formula	symmetry	functional	result
AuScS₂	P2/c, No. 13	DFT (r2SCAN)	S NQCC (absolute value) 12.4 MHz; highest NQR transition frequency for S 6.21 MHz
CsAgO₂	Cmcm, No. 63	DFT (r2SCAN)	electric field gradient V_zz at Cs 4.28 ×10²¹ V/m²; asymmetry parameter η of the Cs EFG tensor 0.24; Cs NQCC (absolute value) 0.355 MHz; highest NQR transition frequency for Cs 0.076 MHz; electric field gradient V_zz at Ag 3.33 ×10²¹ V/m²; asymmetry parameter η of the Ag EFG tensor 0.78
Gd2LuSbO7	Imma	DFT (r2SCAN)	magnetic moment per atom 0.00 μB per atom
C13H8BrClFNO	P-1	r²SCAN+rVV10	electron DOS effective mass 6.2 m₀; conduction-band effective DOS at 300 K 3.9e+20 cm^-3; CB1–CB2 separation 0.19 eV; valence-band hole effective mass 5.9 m₀; effective hole mass for density of states calculations 7.0 m₀; effective valence band density of states (300 K) 4.6e+20 cm^-3